{"compound": "tetragonal Pd5AuBi", "space_group": "P4/mmm", "method": "GGA-PBEsol", "elastic stiffness c33 [GPa]": 193.1, "elastic stiffness c44 [GPa]": 54.81, "Voigt-Reuss-Hill Poisson ratio ν_VRH": 0.376, "isotropic aggregate V_P [km s⁻¹]": 4.033, "polycrystalline transverse sound velocity [km s⁻¹]": 1.801, "Debye characteristic temperature from elastic data [K]": 234.2}
{"compound": "tetragonal Cs2AuH5", "space_group": "I4mm", "method": "optB88-vdW", "reciprocal of the direction-averaged inverse hole effective mass [m_e]": 1.175}
{"compound": "monoclinic TiSCl", "space_group": "C2/m", "method": "HSE06", "computed bandgap energy [eV]": 0.0}
{"compound": "Y3TaSe7", "space_group": "Cmcm", "method": "r²SCAN", "remark": "doubtful", "m_e* [m_e]": 0.49}
{"compound": "Au9Li", "space_group": "Pmmm", "method": "GGA-PBEsol", "enthalpy of formation [eV per atom]": -0.1}
{"compound": "δ-oxovanadium(V) phosphate", "system": "uniaxial strain ∥ [001]: +1%", "method": "r²SCAN", "strain averaged over the two transverse directions [%]": -0.451}
{"compound": "monoclinic Ga2Al3BAs6", "space_group": "Cm", "system": "(010) in-plane biaxial strain of +2.4%, no out-of-plane cell relaxation", "method": "M08-SO", "computed bandgap energy [eV]": 3.3}
{"compound": "tetragonal SnHgZn2S4", "space_group": "I-42m", "method": "HSE06", "computed direct band gap [eV]": 2.230, "reciprocal of the direction-averaged inverse hole effective mass [m_e]": 1.327}